Calculated properties

Measurements on MgI2 (P-3m1) find a formation enthalpy of -84.8 kcal/mol.
Q: What does revPBE give for CdI2-type magnesium iodide in P-3m1, trigonal (remark: it relaxed far from the starting structure)?
A: The formation energy is -1.06 eV/atom.

Experiment gives BaSnO3 (Pm-3m) a longitudinal speed of sound of 6150 m/s (cubic perovskite), a transverse speed of sound of 3333 m/s, or 3.333 km/s (cubic, single crystal, 298 K, flux-grown) and a Debye temperature of 522 K (cubic, ceramic, from elastic constants, about 95% dense, ultrasonic pulse-echo).
Q: What does LAK give for cubic BaSnO3 in Pm-3m?
A: The longitudinal speed of sound is 6.53 km/s, the transverse speed of sound is 3.89 km/s and the Debye temperature is 526 K.